| Formula | Symmetry | Case | Theory | Result | experiment |
|---|---|---|---|---|---|
| O₄Ti₂V | C2/m | temperature: 300 | r²SCAN+U | four-phonon contribution to the total scattering rate of heat-carrying phonons at 300 K (BTE, r2SCAN+U) 3.3 %; mean free path at which the normalized cumulative κph reaches 0.5 at 300 K in r²SCAN+U BTE calculations 42.4 nm | - |
| CuAu-I ordered As₂GaIn | P4̄m2 | - | Boltzmann equation in the hybrid HSE06 | off-diagonal share of the lattice thermal conductivity at 300 K in an HSE06 BTE calculation 0.22 %; HSE06 Boltzmann-transport lattice thermal conductivity anisotropy (highest/lowest direction) at 300 K 1.17; smallest eigenvalue of κ_lat (HSE06, phonon BTE, T = 300 K) 19.96 W m⁻¹ K⁻¹; average fractional linewidth Γ/ω at T = 300 K from the HSE06 phonon BTE 0.79 %; average lattice thermal conductivity at 300 K (HSE06) 22.2 W m⁻¹ K⁻¹ | In0.5Ga0.5As (alloy, F-43m): thermal conductivity 0.05 W/(cm K) (polycrystal, lattice part, minimum of the alloy series) |
| calcium bismuth tantalate (CaBi₂Ta₂O₉) | Cmc2₁ | (110) slab | r2SCAN meta-GGA | specific surface energy 1.09 J/m2 | - |
| dimagnesium silicide (Mg₂Si) | Fm3̄m | - | rev-vdW-DF2 | magnetic moment per atom 0.00 μB per atom | - |